1. Bi4I in C2/m, r²SCAN geometry, b < c < a setting: LAK + Boltzmann transport with a constant mean free path (remark: the same calculation in r2SCAN missed its lab check; without dispersion, so weakly bound layers or chains may lie too far apart; the mean Hall coefficient's sign depends on the scattering that is assumed; so anisotropic that a polycrystal's value can lie far from the mean) ordinary weak-field Hall coefficient at 295 K (negative if electron-like) (averaged over directions) 20.4 ×10⁻¹⁰ m³/C
2. a-InGaZnO (In:Ga:Zn = 3:1:1), O atom (bonded to 3 In and 1 Ga; 3.56 Å from the defect) at interstitial H (charge -1; as a hydroxyl; nearest metals In at 2.7 Å, In at 2.7 Å, In at 3.0 Å, In at 3.3 Å and In at 3.5 Å): LAK on r2SCAN geometries (remark: such values missed their lab check; a learned potential made the glass; it may ionize in a larger cell; metals trap two of the electrons, and in HSE06 such forms are almost never as stable as charge +1) quadrupole coupling C_Q of ¹⁷O -2.30 MHz
3. reaction W(cyclo[CCHCHCHCH])(Cp)* → W(Cp)* + cyclo[CCHCHCHCH]* on W(110): r2SCAN+rVV10//rev-vdW-DF2 (remark: this method puts whole depositions too far uphill) reaction energy (each species adsorbed separately) 0.37 eV
4. Si(100)-(2×1):Cl with one Cl per dimer atom, reaction Cl* + SiH4 → H* + SiH3Cl, 1.18 nm² surface unit cell: ωB97M-V//r2SCAN+rVV10 with a CCSD(T) cluster correction (remark: r2SCAN+rVV10 missed its lab check on barriers) transition-state energy (relative to the separated reactants) 1.58 eV
5. reduced-density amorphous InGaZnO4 (ρ = 4.75 g cm⁻³), O atom (bonded to 4 Zn at 1.88 to 2.06 Å), quenched structure 1, no defects: HSE06 on r2SCAN geometries (remark: such values missed their lab check; a learned potential made the glass) quadrupole coupling C_Q of ¹⁷O -2.33 MHz
6. normal Si-O bond near the amorphous SiO2/amorphous InGaZnO4 interface (model 2), 0.8 Å into the amorphous SiO2 from interface 2, total charge 0, reaction: Si-O + H2O → Si-OH + H-O: HSE06 + transition-state theory with a kT/h prefactor (remark: one path at one site in one model; an end point may not be fully relaxed; more than one step, with one saddle converged; not checked against measurements) log10 of the zero-point-corrected forward rate per second (at 125 °C) -1.3, log10 of the zero-point-corrected forward rate per second (at 400 °C) 4.7
7. β-Si3N4 in P63/m, C on Si's site next to a vacancy of N, charge +1, on the N site with 3 Si at 1.73 Å: r2SCAN (remark: the vacancy's electrons may be shared out unevenly) Bader charge of N (mean over 2 atoms 3.0 Å from the defect's centre) -2.30 e, Bader charge of N (mean over 2 atoms 3.1 Å from the defect's centre) -2.30 e, Bader charge of Si (mean over 2 atoms 3.2 Å from the defect's centre) 3.07 e, Bader charge of Si (mean over 2 atoms 3.4 Å from the defect's centre) 3.07 e, Bader charge of N (mean over 2 atoms 3.7 Å from the defect's centre) -2.30 e
8. hydrogenated amorphous silicon nitride (a-SiN:H, 20 at.% H, Si44N62H26 supercell), one He atom, energetically preferred site in one glass model, centered 2.69 Å from the nearest atom of the unperturbed network, closest approach He–H at 2.69 Å: r2SCAN on r2SCAN+rVV10 geometries (remark: not checked against measurements; the glass is a bond-switching model) solution energy (from the free gas, negative if bound) 0.00 eV
9. monoclinic hafnium oxide in P2_1/c, pair made of a H interstitial and a substitutional W impurity at the Hf site, charge -1, C1 symmetry, atom: the defect's H, with 1 W as neighbours: r2SCAN on-site force constant (stiffest axis, with all other atoms held) 17.8 eV/Å², on-site force constant (middle axis, with all other atoms held) 5.35 eV/Å², on-site force constant (softest axis, with all other atoms held) 1.97 eV/Å², harmonic zero-point energy with H less that with D 74 meV
10. gas-phase reaction LaCl3(PH3) → LaCl3 + PH3: r2SCAN-D4//PBE0-D3(BJ) (remark: not checked against measurements) bond dissociation enthalpy at 298 K 61.9 kJ/mol
11. gas-phase reaction In(tfac)3 → In(tfac)2 + tfac, tfac: trifluoroacetylacetonato: a collision-limit estimate on r2SCAN-D4//PBE0-D3(BJ) (remark: not checked against measurements) log10 of an upper bound on the high-pressure rate constant in s⁻¹ (200 °C) -19.5, log10 of an upper bound on the high-pressure rate constant in s⁻¹ (300 °C) -12.4, log10 of an upper bound on the high-pressure rate constant in s⁻¹ (400 °C) -7.4
12. gaseous CoCl2(C2H4), name: dichloro(ethylene)cobalt: ωB97X-D3(BJ) Hirshfeld charge on the Co atom 0.38 e, Hirshfeld charge on each Cl atom -0.29 e, Hirshfeld charge on the ethylene ligand 0.20 e, Hirshfeld spin population on the Co atom 2.66, Hirshfeld spin population on each Cl atom 0.13, Hirshfeld spin population on the ethylene ligand 0.07
13. native copper oxide modeled as Cu2O(100) with 5.6 bridging OH nm⁻², reaction O-H* + Ru(tmm)(CO)3 → O-Ru(CO)3(tmm·H)* (Ru(tmm)(CO)3 = tricarbonyl(trimethylenemethane)ruthenium) at a full inhibitor layer of acetylacetone (enol) (bound by Hacac + OH* → C5H7O2* + H2O; 2.8 per nm²), at a gas pressure of 10 Pa, in a 1.43 nm² simulation cell: transition-state theory on r2SCAN+rVV10 (remark: not checked against measurements; a higher saddle may lie on the way; from a constrained structure, not a true saddle; the product can fall back, so it assumes a further step that takes 1 s; the true top may be higher; with estimated vibrations) log10 of the net rate per site in s⁻¹, ignoring competing reactions (150 °C) -34.9, log10 of the net rate per site in s⁻¹, ignoring competing reactions (250 °C) -30.9, log10 of the net rate per site in s⁻¹, ignoring competing reactions (350 °C) -28.2
14. shorted capacitor of polar (Pca21) Hf0.5Zr0.5O2 (001) on W(110) and under Mo(110), 8 cation planes thick, ordered alloy, bcc W and bcc Mo strained to fit the film, abrupt single-domain model, polarization counted from cubic fluorite, polarized toward the top interface: PBEsol on r2SCAN+rVV10 geometries (remark: not checked against measurements) out-of-plane electric field in the film (negative if it opposes the polarization) -0.7 MV/cm
15. amorphous SiO2 with 4.1 OH per nm², O atom (in C8H11O2Si; bonded to C and Si) of the adsorbed product of the step O-H* + SiPh(OMe)3 → O-SiPh(OMe)2* + MeOH, coverage 0.69 per nm²: HSE06 ΔSCF on r2SCAN+rVV10 geometries (remark: not checked against measurements; one small patch, and a learned potential made the glass; the surface is metastable, as it has a lower form; the product may have lower forms) core-level O 1s binding-energy shift (relative to O bonded to C and Si in gaseous SiPh(OMe)3) 0.34 eV
16. water-induced splitting of the Si–N linkage of Si(NH2)2F-NHSiH3 (a molecular model of silicon nitride) in aqueous media, in neat water with 6 additional explicit waters, associative route: r2SCAN-D4/SMD//B3LYP-D4 (remark: this method missed its lab check) Gibbs energy of the fourth intermediate relative to the separated reactants (adduct, 25 °C) 3.9 kJ/mol, Gibbs energy of the fifth intermediate relative to the separated reactants (adduct, 25 °C) -5.9 kJ/mol, Gibbs energy of the sixth transition state relative to the separated reactants (Si-N breaks, 25 °C) 2.6 kJ/mol, Gibbs energy of the product complex relative to the separated reactants (25 °C) -64.2 kJ/mol